{"formula": "ZnNiPd2Sc4 (11-20)", "sg": "R-3m", "case": "9.2 Å thin film", "xc": "r2SCAN", "surface energy per unit area [J/m2]": 1.31}
{"formula": "CuPt3Sc3Ge2", "sg": "P-62m", "xc": "r2SCAN", "average DOS within approximately ±0.2 eV of the Fermi level [states/eV per atom]": 0.472}
{"formula": "AlIrTcTa (110)", "sg": "F-43m", "case": "10.9 Å thin film", "xc": "LDA", "average DOS within approximately ±0.2 eV of the Fermi level [states/eV per atom]": 0.515}
{"formula": "RbAuF6", "sg": "R-3", "xc": "HSEsol", "computed maximum gap around the Fermi energy [eV]": 4.500, "computed HOMO-LUMO energy gap ΔEHL [eV]": 4.500}
{"formula": "Mo3TiZr2N6", "sg": "P312", "case": "P at the N position (P_N), 1/18 substitution", "xc": "HSE06", "remark": "doubtful: the cells may differ in a second way, such as a distortion that only some of them made, so their differences needn't come from the stated change", "average DOS within approximately ±0.4 eV of the Fermi level [states/eV per atom]": 0.198}
{"formula": "ZrHf3S8", "case": "Te at the S position (Te_S) (next to 2 Hf and 1 Zr) in a sheet, 1/24 substitution", "xc": "TPSS", "VBM depth below vacuum [eV]": 6.26}
{"formula": "NbWS3Se", "sg": "Pm", "xc": "r2SCAN+D3(BJ)", "a-axis length [Å]": 5.706, "unit-cell parameter b [Å]": 3.290, "unit cell dimension c [Å]": 6.443, "mass density [g cm⁻³]": 6.495, "average distance from each atom to its closest neighbor [Å]": 2.435, "β (conventional cell) [deg]": 107.2}
{"formula": "Sc2Si3", "sg": "Fdd2", "case": "Zr substituting for Sc, 1 in 12", "xc": "HSE06", "substitution energy [eV]": -0.21}
{"formula": "Cr2CaSrO8", "sg": "I-4m2", "xc": "r2SCAN+rVV10", "computed maximum gap around the Fermi energy [eV]": 2.789, "computed HOMO-LUMO energy gap ΔEHL [eV]": 2.789}
{"formula": "NbMo2Se2Te4", "sg": "P3m1", "xc": "optB88-vdW", "average DOS within approximately ±0.4 eV of the Fermi level [states/eV per atom]": 0.501}
{"formula": "Ga3AgPt4Ca2", "sg": "P-4m2", "case": "neutral Pt vacancy (V_Pt) (site 3 of 3), 40-atom host supercell", "xc": "optB88-vdW", "average DOS within approximately ±0.4 eV of the Fermi level [states/eV per atom]": 0.363}
{"formula": "Ag2PdY3", "sg": "P4/mmm", "xc": "PET-MAD-S 1.6 (machine-learned potential)", "softest optical mode frequency at q = 0 (negative if unstable) [cm^-1]": 55.51}